## (041)-oriented Ga2PtZr surface (space group Cmcm, orthorhombic)
DFT-r2SCAN results
surface energy: 1.49 J m-2